ZrCuGaGe in P4/nmm, Li substituting for Cu, 1 in 8 | r²SCAN | DOS within ~0.4 eV of EF 0.462 states/eV per atom
PdSr3P4 in Immm | OFR2 | DOS within ~0.2 eV of EF 0.250 states/eV per atom
BaSrCd2Hg2 in Imm2 | r²SCAN | avg. distance from Cd to its 6 NNs 3.101 Å
MgBeHg6S8 in F-43m | HSE | D_calc 6.500 g/cm^3 | mean NN distance 2.391 Å | length of lattice vector a 11.51 Å | avg. distance from Be to its 4 NNs 2.201 Å | avg. distance from Mg to its 4 NNs 2.409 Å
In3NiCa3Ge2 in P-62m | GGA-PBEsol | formation energy from the elements -0.53 eV per atom
InCdRbBr6 in P312 | MGGAC (remark: doubtful) | directional harmonic mean hole mass ⟨1/mh*⟩⁻¹ 2.589 m₀
M-type lutetium tantalate, substitutional Te on the Ta site, 1 in 4 | GGA-PBEsol | calculated energy separation between the highest filled and lowest empty states 0.157 eV
Co3Ir5 in Cmmm | r²SCAN | length of lattice vector a 7.416 Å | lattice constant b 7.583 Å | lattice parameter c 3.744 Å
Ga2BN2P in Imm2, (100) surface, 9.6 Å film | PET-MAD-S 1.6 (machine-learned potential) | surface formation energy 1.25 J m-2
alpha-CaB2H8 in Fddd | HSE | calculated maximum gap around the Fermi energy 6.276 eV | calculated energy separation between the highest filled and lowest empty states 6.276 eV
trinickel aluminide (Ni3Al) in Pmmn, (001)-oriented surface, 8.6 Å film | LDA | DOS within ~0.2 eV of EF 1.290 states/eV per atom
ordered Sn0.8Ge0.2SSe in Cm | vdW-DF3-opt1 (remark: doubtful: it includes the strain energy of another functional's geometry) | formation energy from the elements -0.36 eV per atom
In4Al3As4Sb3 in Imm2 | HSE12s | calculated maximum gap around the Fermi energy 0.772 eV | calculated energy separation between the highest filled and lowest empty states 0.772 eV
CoTi(001) in Cmcm, 4.0 Å film | r²SCAN | mean NN distance 2.333 Å | film thickness measured between the outermost atomic centers 2.324 Å | separation of the closest pair of atoms 2.286 Å
ZnSr3N in R-3m, substitutional Ni on the Zn site, 1 in 7 | r²SCAN | length of lattice vector a 7.381 Å | lattice parameter c 9.044 Å | avg. dopant–NN distance (12 neighbors) 3.648 Å | per-atom volume change ΔV/V0 -0.880 %
CoLaC in P4_2/mmc | GGA-PBEsol | length of lattice vector a 3.622 Å | lattice parameter c 7.626 Å